Simulation summary

r2SCAN gives Ta_{Ge}[0] in ordered TaSi0.5Ge0.5 in Pmm2, #25 (32-atom cell) a mean outward shift of the defect site's first shell of neighbours of 0.011 Å and a largest shift of a host atom of 0.245 Å.
PBEsol predicts that ordered Ta0.5Nb0.5C (100) in C2/m, #12 (4.4 Å film) has a work function of 3.37 eV.
r2SCAN predicts that FeGa (110) in Pm-3m, #221 (8.1 Å film) has a mean distance to the nearest neighbour of 2.604 Å, a distance between the film's outermost nuclei of 7.252 Å and a shortest distance between two atoms of 2.595 Å.
PBE0@PBE gives HfSnO4 (001) in P21/c, #14 (10.8 Å film) an ionization energy of 8.39 eV.